Computed values

We ran r2SCAN on Y4IrInGe4 (C2/m, No. 12) and found that its N(E_F) is 0.27 per eV per atom.
We ran r2SCAN on La2Zn5Sn (Cmcm, No. 63) and found that its N(E_F) is 0.47 per eV per atom.